First-principles data

formula; system; theory; remark; E(+1/0) − EV, with EV of amorphous Y2O3 [eV]
vacant O site near the boundary between non-crystalline Y2O3 and non-crystalline SiO2; 2-coordinated site (all Si) in amorphous SiO2, 3.0 Å away from interface 1; TASK; "one site in one model; one charge is only metastable; the same calculation in HSE06 missed its lab check"; -0.01